Relaxed structures from a DFT study of a neutral N atom on Si's site in clean Si(001)-2×1, with its top layer of As

They can include metastable forms and reference structures, such as a clean host or a free molecule. Learned potentials proposed many of the starting structures, and made any amorphous part.

A slab (As16H32NSi207, net moment 1 μB), relaxed in r2SCAN+rVV10 with the first 64 atoms held:
256
Lattice="15.3748 0 0 0 15.3748 0 0 0 32.5" pbc="T T F"
H 1.133 1.922 6
H 2.711 1.922 6
H 4.977 1.922 6
H 6.554 1.922 6
H 8.82 1.922 6
H 10.398 1.922 6
H 12.664 1.922 6
H 14.242 1.922 6
H 1.133 5.766 6
H 2.711 5.766 6
H 4.977 5.766 6
H 6.554 5.766 6
H 8.82 5.766 6
H 10.398 5.766 6
H 12.664 5.766 6
H 14.242 5.766 6
H 1.133 9.609 6
H 2.711 9.609 6
H 4.977 9.609 6
H 6.554 9.609 6
H 8.82 9.609 6
H 10.398 9.609 6
H 12.664 9.609 6
H 14.242 9.609 6
H 1.133 13.453 6
H 2.711 13.453 6
H 4.977 13.453 6
H 6.554 13.453 6
H 8.82 13.453 6
H 10.398 13.453 6
H 12.664 13.453 6
H 14.242 13.453 6
Si 0 1.922 6.968
Si 3.844 1.922 6.968
Si 7.687 1.922 6.968
Si 11.531 1.922 6.968
Si 0 5.766 6.968
Si 3.844 5.766 6.968
Si 7.687 5.766 6.968
Si 11.531 5.766 6.968
Si 0 9.609 6.968
Si 3.844 9.609 6.968
Si 7.687 9.609 6.968
Si 11.531 9.609 6.968
Si 0 13.453 6.968
Si 3.844 13.453 6.968
Si 7.687 13.453 6.968
Si 11.531 13.453 6.968
Si 0 0 8.327
Si 3.844 0 8.327
Si 7.687 0 8.327
Si 11.531 0 8.327
Si 0 3.844 8.327
Si 3.844 3.844 8.327
Si 7.687 3.844 8.327
Si 11.531 3.844 8.327
Si 0 7.687 8.327
Si 3.844 7.687 8.327
Si 7.687 7.687 8.327
Si 11.531 7.687 8.327
Si 0 11.531 8.327
Si 3.844 11.531 8.327
Si 7.687 11.531 8.327
Si 11.531 11.531 8.327
Si 1.925 0 9.675
Si 5.774 0 9.691
Si 9.608 0 9.681
Si 13.456 0 9.685
Si 1.923 3.839 9.67
Si 13.455 3.844 9.683
Si 5.776 3.85 9.689
Si 9.588 3.892 9.719
Si 1.921 7.687 9.671
Si 5.756 7.688 9.67
Si 9.616 7.687 9.672
Si 13.454 7.687 9.682
Si 1.923 11.536 9.67
Si 5.776 11.525 9.689
Si 9.588 11.482 9.72
Si 13.455 11.53 9.683
Si 1.939 1.921 11.025
Si 5.789 1.931 11.045
Si 9.622 1.938 11.025
Si 13.467 1.923 11.043
Si 1.912 5.761 11.013
Si 5.765 5.785 11.043
Si 13.446 5.767 11.04
Si 1.912 9.614 11.013
Si 5.765 9.59 11.043
Si 13.446 9.608 11.04
Si 5.789 13.444 11.045
Si 9.621 13.437 11.025
Si 1.939 13.453 11.025
Si 13.467 13.452 11.043
Si 9.545 5.849 11.116
Si 9.545 9.526 11.116
Si 0.029 1.922 12.387
Si 3.856 1.924 12.386
Si 11.537 1.927 12.389
Si 7.722 1.995 12.395
Si 0.011 5.765 12.383
Si 3.826 5.766 12.364
Si 11.521 5.778 12.396
Si 0.011 9.61 12.383
Si 3.826 9.609 12.364
Si 11.521 9.597 12.396
Si 7.722 13.38 12.395
Si 11.537 13.448 12.389
Si 0.028 13.453 12.387
Si 3.856 13.45 12.386
Si 7.59 6.092 12.51
Si 7.59 9.283 12.51
N 7.276 7.688 13.381
Si 0.044 0 13.742
Si 3.861 0 13.738
Si 7.736 0 13.727
Si 11.544 0 13.74
Si 0.043 3.845 13.741
Si 3.861 3.851 13.733
Si 11.542 3.851 13.744
Si 7.724 3.997 13.74
Si 0.077 7.687 13.734
Si 3.894 7.688 13.709
Si 7.724 11.378 13.74
Si 0.043 11.53 13.741
Si 3.861 11.523 13.733
Si 11.542 11.524 13.744
Si 11.587 7.687 13.755
Si 6.026 7.687 14.726
Si 1.956 0 15.124
Si 5.807 0 15.054
Si 9.639 0 15.124
Si 13.484 0 15.066
Si 1.959 3.846 15.12
Si 5.804 3.844 15.059
Si 13.486 3.845 15.067
Si 9.637 3.864 15.127
Si 1.997 7.688 15.112
Si 13.528 7.687 15.075
Si 1.959 11.529 15.12
Si 5.804 11.53 15.059
Si 9.637 11.511 15.127
Si 13.486 11.53 15.067
Si 9.796 7.687 15.237
Si 5.909 5.84 16.272
Si 5.909 9.535 16.272
Si 5.817 1.921 16.398
Si 13.495 1.923 16.409
Si 13.52 5.765 16.413
Si 13.52 9.61 16.413
Si 5.817 13.454 16.398
Si 13.495 13.452 16.409
Si 1.967 1.924 16.49
Si 9.647 1.929 16.484
Si 1.992 5.772 16.481
Si 9.695 5.755 16.526
Si 1.992 9.603 16.481
Si 9.695 9.62 16.526
Si 9.647 13.446 16.484
Si 1.967 13.451 16.49
Si 4.012 5.813 17.716
Si 4.011 9.561 17.716
Si 0.002 1.924 17.805
Si 3.943 1.924 17.793
Si 7.69 1.923 17.803
Si 11.619 1.925 17.804
Si 0.028 5.767 17.805
Si 7.706 5.773 17.784
Si 11.661 5.76 17.831
Si 0.028 9.608 17.805
Si 7.706 9.601 17.784
Si 11.661 9.614 17.831
Si 11.619 13.449 17.804
Si 0.003 13.451 17.805
Si 3.943 13.451 17.793
Si 7.69 13.452 17.803
Si 4.004 3.879 19.102
Si 7.682 3.852 19.147
Si 3.987 7.687 19.133
Si 4.004 11.496 19.102
Si 7.682 11.523 19.147
Si 3.967 0 19.152
Si 7.677 0 19.159
Si 11.645 0 19.158
Si 15.364 0 19.16
Si 0.003 3.846 19.162
Si 11.668 3.836 19.177
Si 0 7.687 19.163
Si 7.688 7.687 19.152
Si 11.665 7.687 19.176
Si 0.003 11.529 19.162
Si 11.668 11.539 19.177
Si 2.014 3.862 20.348
Si 2.014 11.513 20.348
Si 1.983 0 20.377
Si 9.663 0 20.387
Si 9.669 3.848 20.381
Si 1.999 7.687 20.366
Si 9.671 7.687 20.386
Si 9.669 11.526 20.381
Si 5.822 0 20.641
Si 13.508 0 20.645
Si 5.83 3.851 20.63
Si 5.832 7.687 20.635
Si 5.83 11.524 20.63
Si 13.526 3.84 20.657
Si 13.522 7.687 20.657
Si 13.526 11.535 20.657
Si 2.004 1.935 21.66
Si 9.67 1.926 21.685
Si 1.996 5.768 21.673
Si 9.672 5.766 21.689
Si 1.996 9.607 21.673
Si 9.672 9.609 21.689
Si 2.004 13.439 21.66
Si 9.67 13.449 21.685
Si 5.83 1.928 22.041
Si 5.832 5.767 22.046
Si 5.832 9.608 22.046
Si 5.83 13.447 22.041
Si 13.521 1.918 22.059
Si 13.52 5.764 22.062
Si 13.52 9.611 22.062
Si 13.521 13.456 22.059
Si 0.257 1.929 23.193
Si 3.738 1.925 23.2
Si 7.924 1.925 23.208
Si 11.417 1.924 23.212
Si 0.251 5.765 23.204
Si 3.737 5.766 23.205
Si 7.926 5.766 23.213
Si 11.418 5.765 23.216
Si 0.251 9.61 23.204
Si 3.737 9.608 23.205
Si 7.926 9.609 23.213
Si 11.418 9.609 23.216
Si 0.257 13.446 23.192
Si 3.737 13.449 23.2
Si 7.924 13.45 23.208
Si 11.417 13.451 23.212
As 0.728 0 24.61
As 3.276 0 24.622
As 8.388 0 24.633
As 10.942 0 24.635
As 0.719 3.843 24.631
As 3.27 3.844 24.631
As 8.391 3.844 24.64
As 10.945 3.843 24.641
As 0.719 7.687 24.631
As 3.271 7.687 24.633
As 8.393 7.687 24.641
As 10.946 7.687 24.642
As 0.719 11.531 24.631
As 3.27 11.531 24.631
As 8.391 11.531 24.64
As 10.945 11.532 24.642

A slab (As16H32NSi207, net moment 1 μB), relaxed in r2SCAN+rVV10 with the first 64 atoms held:
256
Lattice="15.3748 0 0 0 15.3748 0 0 0 32.5" pbc="T T F"
H 1.133 1.922 6
H 2.711 1.922 6
H 4.977 1.922 6
H 6.554 1.922 6
H 8.82 1.922 6
H 10.398 1.922 6
H 12.664 1.922 6
H 14.242 1.922 6
H 1.133 5.766 6
H 2.711 5.766 6
H 4.977 5.766 6
H 6.554 5.766 6
H 8.82 5.766 6
H 10.398 5.766 6
H 12.664 5.766 6
H 14.242 5.766 6
H 1.133 9.609 6
H 2.711 9.609 6
H 4.977 9.609 6
H 6.554 9.609 6
H 8.82 9.609 6
H 10.398 9.609 6
H 12.664 9.609 6
H 14.242 9.609 6
H 1.133 13.453 6
H 2.711 13.453 6
H 4.977 13.453 6
H 6.554 13.453 6
H 8.82 13.453 6
H 10.398 13.453 6
H 12.664 13.453 6
H 14.242 13.453 6
Si 0 1.922 6.968
Si 3.844 1.922 6.968
Si 7.687 1.922 6.968
Si 11.531 1.922 6.968
Si 0 5.766 6.968
Si 3.844 5.766 6.968
Si 7.687 5.766 6.968
Si 11.531 5.766 6.968
Si 0 9.609 6.968
Si 3.844 9.609 6.968
Si 7.687 9.609 6.968
Si 11.531 9.609 6.968
Si 0 13.453 6.968
Si 3.844 13.453 6.968
Si 7.687 13.453 6.968
Si 11.531 13.453 6.968
Si 0 0 8.327
Si 3.844 0 8.327
Si 7.687 0 8.327
Si 11.531 0 8.327
Si 0 3.844 8.327
Si 3.844 3.844 8.327
Si 7.687 3.844 8.327
Si 11.531 3.844 8.327
Si 0 7.687 8.327
Si 3.844 7.687 8.327
Si 7.687 7.687 8.327
Si 11.531 7.687 8.327
Si 0 11.531 8.327
Si 3.844 11.531 8.327
Si 7.687 11.531 8.327
Si 11.531 11.531 8.327
Si 5.766 -0.001 9.688
Si 9.609 -0.001 9.68
Si 13.452 -0.001 9.688
Si 1.922 3.843 9.681
Si 5.766 3.844 9.687
Si 9.609 3.844 9.679
Si 13.453 3.844 9.687
Si 1.922 7.688 9.681
Si 5.766 7.688 9.687
Si 9.609 7.688 9.679
Si 13.453 7.688 9.687
Si 1.922 11.536 9.684
Si 5.766 11.532 9.688
Si 9.609 11.532 9.68
Si 13.452 11.532 9.688
Si 1.922 15.37 9.684
Si 1.922 1.92 11.034
Si 5.767 1.921 11.048
Si 9.609 1.922 11.032
Si 13.451 1.921 11.048
Si 1.922 5.766 11.036
Si 5.766 5.766 11.048
Si 9.609 5.766 11.033
Si 13.452 5.766 11.048
Si 1.922 9.612 11.034
Si 5.767 9.61 11.048
Si 9.609 9.609 11.032
Si 13.451 9.61 11.048
Si 9.609 13.453 11.039
Si 1.922 13.453 11.051
Si 5.768 13.453 11.052
Si 13.45 13.453 11.052
Si 0.007 1.92 12.397
Si 3.836 1.921 12.397
Si 7.698 1.922 12.399
Si 11.521 1.922 12.399
Si 0.007 5.765 12.4
Si 3.837 5.766 12.4
Si 7.697 5.766 12.398
Si 11.521 5.766 12.398
Si 0.007 9.611 12.397
Si 3.837 9.611 12.397
Si 7.698 9.609 12.399
Si 11.521 9.609 12.399
Si 3.846 13.453 12.413
Si 7.697 13.453 12.406
Si 11.522 13.453 12.407
Si 15.373 13.453 12.413
Si 0.002 0.007 13.767
Si 3.841 0.007 13.767
Si 7.703 0.004 13.762
Si 11.515 0.004 13.762
Si 0.011 3.841 13.755
Si 3.833 3.841 13.754
Si 7.703 3.844 13.757
Si 11.516 3.844 13.757
Si 0.011 7.69 13.755
Si 3.833 7.691 13.755
Si 7.703 7.687 13.757
Si 11.516 7.687 13.757
Si 0.002 11.524 13.767
Si 3.842 11.524 13.767
Si 7.703 11.527 13.762
Si 11.515 11.527 13.762
Si 1.922 -0.001 15.137
Si 5.779 0.017 15.106
Si 13.439 0.017 15.106
Si 1.922 3.841 15.135
Si 5.768 3.842 15.085
Si 9.609 3.846 15.146
Si 13.451 3.842 15.085
Si 1.922 7.69 15.135
Si 5.768 7.69 15.085
Si 9.61 7.685 15.146
Si 13.451 7.69 15.085
Si 1.922 11.532 15.137
Si 5.779 11.514 15.106
Si 13.44 11.514 15.106
Si 9.609 0.005 15.152
Si 9.609 11.525 15.152
Si 5.761 5.766 16.422
Si 13.458 5.766 16.422
Si 5.767 13.453 16.428
Si 13.451 13.453 16.428
Si 1.922 1.918 16.502
Si 5.79 1.945 16.465
Si 9.61 1.93 16.525
Si 13.428 1.945 16.465
Si 1.922 5.766 16.498
Si 9.609 5.766 16.517
Si 1.922 9.613 16.502
Si 5.79 9.586 16.465
Si 9.609 9.601 16.525
Si 13.428 9.587 16.465
Si 1.922 13.453 16.507
Si 9.609 13.453 16.514
Si 3.883 1.92 17.821
Si 15.335 1.92 17.821
Si 3.882 5.765 17.815
Si 7.634 5.766 17.82
Si 11.585 5.765 17.82
Si 15.337 5.766 17.815
Si 3.883 9.611 17.821
Si 15.335 9.611 17.821
Si 3.887 13.453 17.823
Si 7.642 13.453 17.825
Si 11.577 13.453 17.825
Si 15.331 13.453 17.823
Si 7.679 1.963 17.882
Si 11.539 1.962 17.882
Si 7.679 9.569 17.882
Si 11.539 9.569 17.882
Si 3.905 -0.001 19.18
Si 7.623 0.003 19.183
Si 11.596 0.002 19.183
Si 15.313 -0.001 19.18
Si 3.893 3.842 19.166
Si 15.325 3.843 19.167
Si 3.894 7.688 19.167
Si 15.326 7.689 19.167
Si 3.905 11.532 19.18
Si 7.623 11.529 19.183
Si 11.595 11.528 19.183
Si 15.314 11.532 19.18
Si 7.668 3.911 19.254
Si 11.55 3.91 19.255
Si 7.669 7.621 19.254
Si 11.551 7.621 19.254
Si 1.922 0 20.408
Si 9.609 0.027 20.395
Si 1.922 3.848 20.41
Si 1.922 7.683 20.41
Si 1.922 11.531 20.408
Si 9.609 11.505 20.395
Si 5.745 3.843 20.635
Si 13.473 3.842 20.636
Si 9.609 4.111 20.58
Si 9.61 7.421 20.579
Si 5.746 7.689 20.636
Si 13.474 7.688 20.635
Si 5.762 0 20.662
Si 13.457 -0.001 20.662
Si 5.762 11.532 20.662
Si 13.457 11.531 20.662
Si 9.609 2.004 21.646
N 9.609 5.764 21.644
Si 9.61 9.528 21.645
Si 1.922 1.923 21.708
Si 1.922 5.765 21.717
Si 1.922 9.608 21.708
Si 1.922 13.453 21.71
Si 9.61 13.453 21.7
Si 5.798 5.765 22.004
Si 13.421 5.765 22.004
Si 5.757 1.929 22.056
Si 13.461 1.929 22.056
Si 5.758 9.602 22.056
Si 13.462 9.602 22.056
Si 5.762 13.453 22.073
Si 13.457 13.453 22.073
Si 8.078 5.764 22.843
Si 11.141 5.766 22.843
Si 0.175 1.925 23.233
Si 3.668 1.925 23.233
Si 7.876 1.918 23.166
Si 11.343 1.918 23.165
Si 0.148 5.765 23.227
Si 3.696 5.766 23.227
Si 0.176 9.606 23.233
Si 3.669 9.606 23.233
Si 7.876 9.613 23.165
Si 11.343 9.613 23.165
Si 0.178 13.453 23.236
Si 3.666 13.453 23.236
Si 7.863 13.453 23.223
Si 11.356 13.453 23.223
As 8.358 3.956 24.423
As 10.863 3.957 24.421
As 8.356 7.574 24.42
As 10.862 7.574 24.422
As 8.337 0.024 24.631
As 10.882 0.024 24.63
As 8.337 11.507 24.63
As 10.882 11.507 24.631
As 0.645 0.002 24.66
As 3.199 0.002 24.66
As 0.643 3.848 24.656
As 3.201 3.848 24.657
As 0.644 7.683 24.656
As 3.202 7.683 24.656
As 0.645 11.529 24.66
As 3.199 11.529 24.66

A slab (As16H32NSi207, net moment 1 μB), relaxed in r2SCAN+rVV10 with the first 64 atoms held:
256
Lattice="15.3748 0 0 0 15.3748 0 0 0 32.5" pbc="T T F"
H 1.133 1.922 6
H 2.711 1.922 6
H 4.977 1.922 6
H 6.554 1.922 6
H 8.82 1.922 6
H 10.398 1.922 6
H 12.664 1.922 6
H 14.242 1.922 6
H 1.133 5.766 6
H 2.711 5.766 6
H 4.977 5.766 6
H 6.554 5.766 6
H 8.82 5.766 6
H 10.398 5.766 6
H 12.664 5.766 6
H 14.242 5.766 6
H 1.133 9.609 6
H 2.711 9.609 6
H 4.977 9.609 6
H 6.554 9.609 6
H 8.82 9.609 6
H 10.398 9.609 6
H 12.664 9.609 6
H 14.242 9.609 6
H 1.133 13.453 6
H 2.711 13.453 6
H 4.977 13.453 6
H 6.554 13.453 6
H 8.82 13.453 6
H 10.398 13.453 6
H 12.664 13.453 6
H 14.242 13.453 6
Si 0 1.922 6.968
Si 3.844 1.922 6.968
Si 7.687 1.922 6.968
Si 11.531 1.922 6.968
Si 0 5.766 6.968
Si 3.844 5.766 6.968
Si 7.687 5.766 6.968
Si 11.531 5.766 6.968
Si 0 9.609 6.968
Si 3.844 9.609 6.968
Si 7.687 9.609 6.968
Si 11.531 9.609 6.968
Si 0 13.453 6.968
Si 3.844 13.453 6.968
Si 7.687 13.453 6.968
Si 11.531 13.453 6.968
Si 0 0 8.327
Si 3.844 0 8.327
Si 7.687 0 8.327
Si 11.531 0 8.327
Si 0 3.844 8.327
Si 3.844 3.844 8.327
Si 7.687 3.844 8.327
Si 11.531 3.844 8.327
Si 0 7.687 8.327
Si 3.844 7.687 8.327
Si 7.687 7.687 8.327
Si 11.531 7.687 8.327
Si 0 11.531 8.327
Si 3.844 11.531 8.327
Si 7.687 11.531 8.327
Si 11.531 11.531 8.327
Si 1.922 0 9.691
Si 5.765 0 9.688
Si 9.609 0 9.681
Si 13.454 0 9.688
Si 1.922 3.845 9.681
Si 5.766 3.845 9.687
Si 9.609 3.844 9.678
Si 13.453 3.845 9.687
Si 1.922 7.687 9.682
Si 5.766 7.687 9.687
Si 9.609 7.687 9.678
Si 13.453 7.687 9.687
Si 1.922 11.53 9.681
Si 5.766 11.53 9.687
Si 9.609 11.531 9.678
Si 13.453 11.53 9.687
Si 1.922 1.93 11.046
Si 5.765 1.923 11.048
Si 9.609 1.924 11.034
Si 13.454 1.924 11.048
Si 1.922 5.766 11.038
Si 5.766 5.766 11.048
Si 9.609 5.766 11.031
Si 13.452 5.766 11.048
Si 1.922 9.609 11.038
Si 5.766 9.608 11.048
Si 9.609 9.609 11.031
Si 13.452 9.608 11.048
Si 1.922 13.445 11.046
Si 5.765 13.451 11.048
Si 9.609 13.451 11.034
Si 13.453 13.451 11.048
Si 0.002 1.932 12.409
Si 3.842 1.932 12.409
Si 7.695 1.925 12.398
Si 11.524 1.925 12.398
Si 0.006 5.767 12.401
Si 3.838 5.767 12.401
Si 7.698 5.767 12.397
Si 11.521 5.767 12.397
Si 0.006 9.608 12.401
Si 3.838 9.607 12.401
Si 7.698 9.608 12.397
Si 11.521 9.608 12.397
Si 0.002 13.443 12.409
Si 3.842 13.443 12.409
Si 7.695 13.45 12.398
Si 11.524 13.45 12.398
Si 0.013 0 13.753
Si 3.831 0 13.753
Si 7.701 0 13.75
Si 11.518 0 13.75
Si 7.701 3.848 13.757
Si 11.517 3.848 13.757
Si 3.845 3.858 13.774
Si 15.373 3.858 13.774
Si 0.009 7.687 13.76
Si 3.835 7.688 13.76
Si 7.705 7.687 13.756
Si 11.514 7.687 13.756
Si 3.845 11.517 13.774
Si 7.701 11.527 13.757
Si 11.517 11.527 13.757
Si 15.373 11.517 13.774
Si 1.922 0 15.137
Si 5.766 0 15.078
Si 9.609 0 15.134
Si 13.453 0 15.078
Si 1.922 3.848 15.14
Si 9.609 3.843 15.139
Si 5.787 3.871 15.115
Si 13.431 3.871 15.115
Si 1.922 7.687 15.137
Si 5.774 7.687 15.09
Si 9.61 7.687 15.147
Si 13.445 7.687 15.09
Si 1.922 11.527 15.14
Si 5.787 11.504 15.115
Si 9.609 11.531 15.139
Si 13.432 11.504 15.115
Si 5.766 1.924 16.422
Si 13.452 1.924 16.422
Si 5.767 13.451 16.422
Si 13.452 13.451 16.422
Si 1.922 1.923 16.504
Si 9.609 1.92 16.503
Si 1.922 5.768 16.506
Si 5.805 5.803 16.478
Si 9.61 5.761 16.512
Si 13.414 5.804 16.478
Si 1.922 9.607 16.506
Si 5.805 9.571 16.478
Si 9.609 9.614 16.512
Si 13.414 9.571 16.478
Si 1.922 13.451 16.504
Si 9.609 13.455 16.503
Si 3.887 1.924 17.817
Si 7.643 1.92 17.815
Si 11.575 1.92 17.815
Si 15.331 1.924 17.817
Si 3.89 5.771 17.822
Si 15.329 5.771 17.822
Si 3.889 9.603 17.822
Si 15.329 9.604 17.822
Si 3.887 13.451 17.817
Si 7.644 13.454 17.815
Si 11.575 13.454 17.815
Si 15.331 13.451 17.817
Si 7.703 5.814 17.897
Si 11.516 5.814 17.897
Si 7.703 9.561 17.897
Si 11.516 9.561 17.897
Si 3.905 0 19.17
Si 7.622 0 19.168
Si 11.596 0 19.168
Si 15.314 0 19.17
Si 3.906 3.846 19.173
Si 7.627 3.843 19.166
Si 11.591 3.843 19.166
Si 15.312 3.846 19.173
Si 3.931 7.688 19.173
Si 15.288 7.687 19.173
Si 3.907 11.529 19.173
Si 7.628 11.532 19.166
Si 11.591 11.532 19.166
Si 15.312 11.528 19.173
Si 7.881 7.687 19.363
Si 11.337 7.688 19.363
Si 1.922 0 20.4
Si 9.609 0 20.383
Si 1.922 3.846 20.401
Si 9.609 3.944 20.38
Si 1.922 7.687 20.398
N 9.611 7.688 20.388
Si 9.61 11.43 20.38
Si 1.922 11.529 20.401
Si 5.762 0 20.649
Si 13.457 0 20.649
Si 5.766 3.851 20.649
Si 13.452 3.851 20.649
Si 5.833 7.687 20.632
Si 13.386 7.688 20.633
Si 5.766 11.524 20.649
Si 13.452 11.524 20.649
Si 9.61 6.047 21.459
Si 9.61 9.328 21.459
Si 1.922 1.923 21.701
Si 9.609 1.965 21.656
Si 1.922 5.769 21.703
Si 1.922 9.606 21.703
Si 9.609 13.41 21.656
Si 1.922 13.452 21.701
Si 5.756 5.784 22.04
Si 13.463 5.784 22.04
Si 5.756 9.59 22.04
Si 13.463 9.591 22.04
Si 5.759 1.926 22.051
Si 13.46 1.926 22.051
Si 5.759 13.449 22.051
Si 13.46 13.449 22.051
Si 7.903 5.859 23.064
Si 11.315 5.858 23.064
Si 7.904 9.517 23.064
Si 11.316 9.517 23.064
Si 0.175 1.924 23.225
Si 3.669 1.923 23.225
Si 7.866 1.932 23.174
Si 11.353 1.932 23.174
Si 0.174 5.772 23.225
Si 3.67 5.771 23.225
Si 0.174 9.603 23.225
Si 3.671 9.603 23.225
Si 7.866 13.443 23.174
Si 11.353 13.443 23.174
Si 0.175 13.451 23.225
Si 3.668 13.451 23.225
As 8.342 3.935 24.491
As 10.876 3.935 24.491
As 8.343 11.44 24.49
As 10.877 11.44 24.492
As 8.337 0 24.608
As 10.882 0 24.607
As 0.644 3.847 24.65
As 3.2 3.846 24.65
As 8.335 7.688 24.592
As 10.884 7.687 24.592
As 0.644 11.528 24.65
As 3.2 11.528 24.65
As 0.646 0 24.65
As 3.2 0 24.651
As 0.644 7.687 24.657
As 3.199 7.687 24.656
